Calculated properties

- berndtite (stannic sulfide) (space group P3̄m1, no. 164), +1% biaxial strain in the (0001) plane: PBE+D3(BJ) softest optical mode frequency at q = 0 (negative if unstable) 196.0 cm⁻¹, direction-averaged optical dielectric constant 8.233 [expt.: unstrained SnS2 (P-3m1): electronic permittivity = 5.7 (along c, infrared reflectivity)]
- trigonal Co2 Ir1 Ni1 (space group P3m1, no. 156): PET-OMat-S (machine-learned potential) softest optical mode frequency at q = 0 (negative if unstable) 46.61 cm⁻¹
- rhombohedral ordered MgTe₀.₂₅Se₀.₇₅ (space group R3m, no. 160): DFT-PBE softest optical mode frequency at q = 0 (negative if unstable) 34.45 cm⁻¹
- trigonal Ga1 Li1 S1 Te1 (space group P3m1, no. 156): SevenNet-l3i5 (machine-learned potential) softest optical mode frequency at q = 0 (negative if unstable) -57.47 cm⁻¹
- rock-salt titanium(III) nitride (space group Fm3̄m, no. 225), +0.75% uniaxial strain along [110]: GFN1-xTB (tight binding) softest optical mode frequency at q = 0 (negative if unstable) 281.9 cm⁻¹
- hexagonal ordered Ge₁.₅Si₁.₅P₄ (space group P6̄, no. 174): PET-OMat-S (machine-learned potential) softest optical mode frequency at q = 0 (negative if unstable) -133.7 cm⁻¹
- Zn2SeTe (space group P3m1), at 4 GPa: Stillinger-Weber (force field) softest optical mode frequency at q = 0 (negative if unstable) 76.85 cm⁻¹
- orthorhombic boron nitride (BN) (space group Fmm2, no. 42), -2% uniaxial strain along [010]: DFT (LDA) softest optical mode frequency at q = 0 (negative if unstable) 755.3 cm⁻¹
- tetragonal ordered Hf₀.₅Zr₀.₅O₂ (space group P4̄m2, no. 115): DFT-PBE softest optical mode frequency at q = 0 (negative if unstable) 54.32 cm⁻¹, direction-averaged optical dielectric constant 5.256
- orthorhombic Al1 In2 P2 Sb1 (space group Imm2, no. 44), +1.5% biaxial strain in the (100) plane: DFT-PBEsol softest optical mode frequency at q = 0 (negative if unstable) 48.34 cm⁻¹
- orthorhombic Ba1 O6 Sr1 Zr2 (space group Amm2, no. 38): SevenNet-0 (machine-learned potential) softest optical mode frequency at q = 0 (negative if unstable) -32.43 cm⁻¹
- hexagonal ordered W₀.₅Mo₀.₅S₂ (space group P6̄m2, no. 187), +1% biaxial strain in the (0001) plane: PBE+D3(BJ) softest optical mode frequency at q = 0 (negative if unstable) 32.25 cm⁻¹
- cubic Laves phase Au₂Pb, -2% biaxial strain in the (001) plane: DFT-r2SCAN softest optical mode frequency at q = 0 (negative if unstable) -27.39 cm⁻¹
- hexagonal V1 Zr7 (space group P6̄m2, no. 187): PET-OMat-S (machine-learned potential) softest optical mode frequency at q = 0 (negative if unstable) 32.60 cm⁻¹
- rhombohedral Cd2 Mg1 O5 Zn2 (space group R3m, no. 160): MACE-MPA-0 (machine-learned potential) softest optical mode frequency at q = 0 (negative if unstable) 36.55 cm⁻¹
- ZrN (space group P63/mmc), -1.6% biaxial strain in the (0001) plane: DFT-r2SCAN softest optical mode frequency at q = 0 (negative if unstable) 182.3 cm⁻¹
- trigonal lanthanum yttriate (LaYO₃) (space group P3m1, no. 156), +1% biaxial strain in the (0001) plane: DFT-PBEsol softest optical mode frequency at q = 0 (negative if unstable) 119.6 cm⁻¹, direction-averaged optical dielectric constant 4.720, isotropically averaged refractive index n(λ → ∞) 2.173, Δn (n_e − n_o) -0.032
- trigonal Al1 As1 Ga1 Sb1 (space group P3m1, no. 156): PET-OMAD-S (machine-learned potential) softest optical mode frequency at q = 0 (negative if unstable) 53.03 cm⁻¹
- orthorhombic ordered Si₀.₅Ge₀.₅ (space group Pmma, no. 51), -3% biaxial strain in the (010) plane: Tersoff (force field) softest optical mode frequency at q = 0 (negative if unstable) 173.9 cm⁻¹
- cubic potassium metaniobate, +0.75% biaxial strain in the (001) plane: PET-OMAD-S (machine-learned potential) softest optical mode frequency at q = 0 (negative if unstable) -211.0 cm⁻¹
- tetragonal Co1 Fe2 Ni1 (space group P4/mmm, no. 123): MACE-MPA-0 (machine-learned potential) softest optical mode frequency at q = 0 (negative if unstable) 112.5 cm⁻¹
- cubic barium yttrium niobate (Ba₂YNbO₆) (space group Fm3̄m, no. 225), +0.5% biaxial strain in the (111) plane: PET-MAD-S 1.6+D3(BJ) (machine-learned potential) softest optical mode frequency at q = 0 (negative if unstable) -88.66 cm⁻¹
- orthorhombic Al1 B4 Nb1 (space group Pmmm, no. 47): PET-OMat-S (machine-learned potential) softest optical mode frequency at q = 0 (negative if unstable) 174.9 cm⁻¹
- orthorhombic Nb2 O8 V1 W1 (space group Cmm2, no. 35): SevenNet-l3i5 (machine-learned potential) softest optical mode frequency at q = 0 (negative if unstable) 68.77 cm⁻¹